Compound  Space group  Case  Functional  Remark  Result
metal-insulator-metal stack (amorphous SiO$_{2}$, TiN(001) electrodes, O excess of 1.7 atoms/nm²)  -  Si atom (bonded to 3 O at 1.62 to 1.72 Å and 1 Si at 2.36 Å; 1.3 Å from the defect's centre; 3.5 Å into the amorphous SiO2 from the electrode's outer plane) at an O vacancy (3.8 Å into the amorphous SiO2 from the electrode's outer plane) in a stack  r2SCAN ΔSCF  atoms' shifts narrowly missed their lab check; one small model of the interface; the shift's zero is unsure by a few tenths of an eV; the frozen core made Si's shifts 12% too large in test molecules  core-level Si 2p binding-energy shift (relative to the mean line 3 to 5.5 Å from the metal in the amorphous SiO2 without the defect) -0.75 eV
a-SiO$_{2}$ with an OH site density of 4.1 sites/nm²  -  reaction O-[C4H12NSi]* + Hf(MeCp)2Me(OMe) → O-Hf(MeCp)2(OMe)* + [C4H12NSi]Me (Hf(MeCp)2Me(OMe) = methoxo(methyl)bis(methylcyclopentadienyl)hafnium) at a full inhibitor layer of bis(dimethylamino)dimethylsilane (bound by SiMe2(NMe2)2 + H* → SiC4H12N* + C2H7N; 2.1 per nm²), 1.45 nm² periodic slab model  optB88-vdW//r2SCAN+rVV10  not checked against measurements; one patch of a glass that a learned potential made; the slab has a lower form  reaction energy (from the separated reactants to the adsorbed products) -0.45 eV; reaction energy (from the separated reactants to the separated products) -0.32 eV
indium gallium zinc oxide (InGaZnO$_{4}$)  P2/m  Ga-site Sn (Sn$_\text{Ga}$), Ga and Zn ordered in rows, charge +1, atom: O with 1 Ga at 1.92 Å, 2 Zn at 2.04 Å and 1 Sn at 2.12 Å, 2.1 Å from the defect  r2SCAN  -  Bader charge of O (ground state) -1.30 e; change in the Bader charge of O (from the perfect crystal) 0.00 e
r-TiO$_{2}$ (rutile phase)  -  (100) film clamped to the lattice of SnO2, space group Pnn2, the ideal rutile cell's axes  PBEsol  the same calculation in r2SCAN+rVV10 missed its lab check; the cell is polar, so this may be a frozen ferroelectric's response; r2SCAN+rVV10 missed a lab check of how strain shifts anatase's soft mode; undoped rutile TiO2 comes out much too soft  soft-mode frequency along a 153 cm-1; soft-mode frequency along b 175 cm-1; soft-mode frequency along c 285 cm-1; soft-mode share of the ionic permittivity along a 0.41; soft-mode share of the ionic permittivity along b 0.60; soft-mode share of the ionic permittivity along c 0.76
(2×1)-reconstructed Ge(100) surface with each dimer atom capped by a single H  -  etch step (*Ge)2(*GeH)GeH + H2O(g) → (*Ge)2GeH(OH) + *GeH2 (H2O breaking the Ge-Ge dimer bond), lateral cell size: 1.28 nm²  HSE06-D3(BJ)//r2SCAN+rVV10 with a ωB97M-V cluster correction  not checked against measurements  adsorption energy before reaction (negative if bound) -0.19 eV; reaction energy (from the separated reactants to the product) 0.03 eV
the gas-phase dissociation AlMe2(Me-amd) → AlMe(Me-amd) + CH3  -  Me-amd: N,N'-dimethylacetamidinato  r2SCAN-D4//ωB97X-D3(BJ)  not checked against measurements  bond dissociation energy at 0 K 3.35 eV
4H-SiC  -  carbon–silicon divacancy (V$_\text{C}$–V$_\text{Si}$), on the hexagonal site of Si and the quasi-cubic site of C, magnetic moment 2 μB at charge 0 and 1 μB at charge -1, metastable configuration at charge -1  HSE06  the spin is unsure; such energies were too low in their lab check  vertical emission energy if radiative (electron capture at charge 0) 0.79 eV; vertical photoionization energy (electron release from charge -1) 1.47 eV; vertical emission energy if radiative (hole capture at charge -1) 1.67 eV; vertical photoionization energy (hole release from charge 0) 2.35 eV
a-HfO$_{2}$ with an OH site density of 6.7 sites/nm²  -  reaction OH* + pyrrole → NC4H4* + H2O, surface cell area 1.19 nm², p = 10 Pa  transition-state theory on r2SCAN+rVV10  this method missed its lab check on sticking probabilities; an approximate top, which may be no true saddle; one patch of a glass that a learned potential made  log10 of the net rate per site in s⁻¹, ignoring competing reactions (150 °C) -3.3; log10 of the net rate per site in s⁻¹, ignoring competing reactions (250 °C) -2.0; log10 of the net rate per site in s⁻¹, ignoring competing reactions (350 °C) -1.0; log10 of the net rate per site in s⁻¹, ignoring competing reactions (450 °C) -0.3
diamond cubic Si  -  interstitial Hf (Hf$_\text{i}$), charge +1, spin 3/2, about Td symmetry, nucleus: Si with 4 Si at 2.32 to 2.35 Å, 4.84 Å from the atom with the most spin, mean of 4 alike  PBEsol on HSE06 geometries  -  net spin on the atom (in its Voronoi cell) 0.020 electrons
lanthanum and aluminum co-doped monoclinic ZrO$_{2}$ (P21/c) on 3.12% and 3.12% of cation sites respectively, with 1.56% of O sites vacant for charge compensation  -  fully relaxed Zr$_{30}$LaAlO$_{63}$ supercell, one special quasi-random structure  r2SCAN  not checked against measurements  mean optical permittivity 4.79
gas-phase electron-impact dissociative ionization e + SiCl$_{2}$(NH$_{2}$)$_{2}$ → SiCl(NH$_{2}$)$_{2}$⁺ + Cl + 2e  -  -  ωB97M-V//ωB97X-D3(BJ)  not checked against measurements  thermochemical threshold energy at 0 K 11.09 eV
nitrogen vacancy near the Si$_{2}$N$_{2}$O/Si(001) interface  -  2.6 Å deep in the a-Si$_{2}$N$_{2}$O layer measured from interface 2, bonded to 3 Si  HSE06  one site in one model; shallow levels aren't counted; the defect moves or rebonds away from this site; a lower state of another sort isn't counted  stable charge with the Fermi level at the VBM of Si 1 e; stable charge with the Fermi level at the CBM of Si 0.00 e
thallium-doped R3m InGaZnO$_{4}$ with a dopant concentration of 1.4×10²¹ cm⁻³ (11.1% of the gallium sites)  -  layered Ga/Zn ordering, periodically repeated neutral impurities, r2SCAN lattice of the pure host crystal, spin-orbit coupling not included  LAK on r2SCAN geometries  not checked against measurements  band velocity relative to the undoped band's (corrected for the array's band folding, conduction band, at the level that one electron per dopant would reach) 0.93; spectral weight kept by the unfolded band (conduction band, at the level that one electron per dopant would reach) 73 %; share of the band on Tl (conduction band, at the level that one electron per dopant would reach) 19 %; share of the band on the replaced atom before doping (conduction band, at the level that one electron per dopant would reach) 1.9 %
nitrogen dangling bond with two N–Si back bonds near the interface between SiO$_{2}$ and Si$_{3}$N$_{4}$  -  distance from interface 2 into the amorphous Si$_{3}$N$_{4}$: 3.7 Å  HSE06  one site in one model; the glass itself may hold the carrier; the defect moves or rebonds away from this site; this method missed its lab check  transition level above valence band of amorphous Si3N4 (+2/0) 0.66 eV
yttrium cobalt boride (YCo$_{2}$B$_{2}$)  I4/mmm  monocrystalline with (001) top facet, current flow in the plane of that facet and normal to [100], zero surface specularity  r2SCAN + a Boltzmann size-effect model  not checked against measurements; its bulk resistivity comes from a calculation that missed its lab check  square-wire resistivity at 295 K (5 nm wide) 53.9 μΩ cm; square-wire resistivity at 295 K (10 nm wide) 33.6 μΩ cm; square-wire resistivity at 295 K (20 nm wide) 23.4 μΩ cm
gas-phase reaction MoO2Br2 + Si(NH2)(OSiH3)3 → MoO2(NHSi(OSiH3)3)Br + HBr  -  second reactant: a molecular model of an amino group on oxide; surface modeled: silicon oxynitride  PW6B95-D3(BJ)//ωB97X-D3(BJ)  not checked against measurements; another of the model's groups binds in the highest saddle, which may lie too low  activation enthalpy at 298 K (from separated reactants, singlet path) 30.7 kJ/mol
BN  F$\bar{4}$3m  substitutional Fe on the B site at the (111) intrinsic stacking fault, charge state 0  HSE06 on r2SCAN geometries  not checked against measurements; the reference site may not be converged; the guest's magnetic state differs between sites; this method finds another magnetic state  segregation energy (on the site nearest the fault plane, negative if bound) -0.025 eV; segregation energy (on the lowest site near the fault, negative if bound) -0.203 eV
La on the Hf sublattice paired with a missing O atom at the 180° ferroelectric domain wall on (100) in polar orthorhombic (Pca2₁) HfO$_{2}$  -  with the tetragonal pattern reversed and the polar layers in register, charge +1, defect at (0, 0, 0) and (0.25, -0.25, -0.25) of the non-polar parent's cell, 3-fold O site, one defect per 51 Å² of wall, wall moving with oxygen crossing the cation plane  r2SCAN+rVV10  not checked against measurements  barrier for the same area of wall without the defect 0.097 eV
loss of F⁻ from SiF$_{2}$(OH) on gas-phase electron attachment to leave neutral SiF(OH)  -  -  r2SCAN-D4//ωB97X-D3(BJ)  not checked against measurements  thermochemical threshold energy at 0 K 1.51 eV
the gas-phase dissociative ionization e⁻ + Te(CF3)2 → Te(CF3) + CF3⁺ + 2 e⁻  -  -  ωB97M-V//ωB97X-D3(BJ)  not checked against measurements  thermochemical threshold energy at 0 K 11.10 eV
oxygen vacancy in amorphous gallium–zinc oxide (Ga:Zn atomic ratio 1:1)  -  E$_{F}$ − E$_{CBM}$ = 0, Δμ = 0 with respect to ½O$_{2}$  HISS  a learned potential made the glass; not checked against measurements  standard deviation over samples of the lowest formation energy plus long-range migration barrier (charge +2) 0.23 eV
one Ag atom on a free-standing 1H-MoS$_{2}$ sheet missing one complete MoS_6 trigonal prism  -  -  r2SCAN+rVV10  this method missed its lab check; the empty opening is metastable  binding energy (at its deepest site, against the free atom, positive if bound) 4.69 eV; energy relative to bulk Ag (at its deepest site) -1.52 eV; energy relative to an adatom on the pristine sheet (at its deepest site) -3.82 eV
OH⁻-mediated In–O bond cleavage in the In(OH)$_{2}$(H$_{2}$O)-OSi(OH)$_{3}$ cluster model of indium silicate in aqueous solution  -  1 M etchant, +3 explicit H2O, hydrolytic cleavage  PBE0-D3(BJ)/SMD//B3LYP-D4  this method missed its lab check; the change with temperature is unreliable; the metal has fewer neighbors than in many solids, so may react far more easily than its film; the metal may hold too few waters; ωB97M-V's barriers on metals are below measured ones; forms with a further bridge, which can be much lower, were left out  log10 of the Eyring rate per bond in s⁻¹ (80 °C, 1 mol/L of etchant) 10.0
amorphous Si$_{3}$N$_{4}$ surface with 4.3 NH$_{2}$ nm⁻² and 4.3 NH nm⁻²  -  butylamine adsorbed, 1.16 nm² periodic slab model  rev-vdW-DF2//r2SCAN+rVV10  not checked against measurements; one patch of a glass that a learned potential made; the slab has a lower form  molecular adsorption energy (negative if bound) -0.82 eV